surface reaction CH3CCHC(CH2)O_ads → CH2C(O)CHC_ads + CH3_ads on Ni2Al3(10-11), Al termination by rev-vdW-DF2 -> length of the breaking C-C bond at the TS 2.12 Å, imaginary frequency of the transition state (magnitude, rigid slab) 522 1/cm, Bader charge on the adsorbate in the transition state (net) -3.42 e, zero-point vibrational energy correction to the forward reaction barrier -0.09 eV